r²SCAN gives Sb2 Si1 V5 (space group #140) a maximum on-site magnetic moment of 1.57 Bohr magnetons, a volume magnetization μ$_{0M}$ of 0.00 T, a spin polarization ratio at the Fermi energy (absolute value) of 0.0 % and an energy of the lowest non-ferromagnetic order relative to the ferromagnetic state of -54 meV per magnetic atom.
r²SCAN+U gives RbCoCrF6 (space group C2/m) a maximum on-site magnetic moment of 2.63 Bohr magnetons, a volume magnetization μ$_{0M}$ of 0.00 T and an energy of the lowest non-ferromagnetic order relative to the ferromagnetic state of -7 meV per magnetic atom.
r²SCAN predicts that B3 Cr4 Fe1 (space group #140) has a maximum on-site magnetic moment of 1.79 Bohr magnetons, a volume magnetization μ$_{0M}$ of 0.00 T, a spin polarization ratio at the Fermi energy (absolute value) of 0.0 % and an energy of the lowest non-ferromagnetic order relative to the ferromagnetic state of -28.5 meV per magnetic atom.
r²SCAN gives PbNiF6 (space group R-3) a maximum on-site magnetic moment of 1.70 Bohr magnetons, a volume magnetization μ$_{0M}$ of 0.00 T and an energy of the lowest non-ferromagnetic order relative to the ferromagnetic state of -5 meV per magnetic atom.